DFT results

## Ge5C in P-62m, +1% biaxial strain in the (0001) plane
PET-MAD-S 1.6 (machine-learned potential) results
E_strained − E_unstrained: 2.428 meV atom⁻¹
average in-plane normal stress (+ tensile, − compressive): 2.044 GPa